Formula & Case & Method & Remark & Trap depth Ec − Et (+/0) [eV] & Trap depth Ec − Et (0/-) [eV] & Trap level Et − Ev (+/-) [eV] & Trap level Et − Ev (+/0) [eV] & Trap level Et − Ev (0/-) [eV] \\
\hline
amorphous InGaZnO4 (quenching rate = 270 K/ps) with one O atom replaced by N & at an O site originally bonded to Ga at 1.90 Å, Ga at 2.04 Å, In at 2.12 Å, In at 2.30 Å & HSE06 (relaxed in HSE06) & a learned potential made the glass; not checked against measurements, and a related check on crystals missed; one site in one model & 0.26 & 0.95 & 2.05 & 2.40 & 1.70 \\